At the PET-OMat-S (machine-learned potential) level, SnSiGe2 (space group P-4m2) (biaxially strained by -0.75% in the (001) plane) shows a strain energy E_s of 0.859 meV atom⁻¹ and a mean biaxial stress (tension positive) of -0.712 GPa.
According to optB88-vdW, NaAg2InCl6 (space group R3) (remark: doubtful: it includes the strain energy of another functional's geometry) has an E_form of -1.17 eV per atom.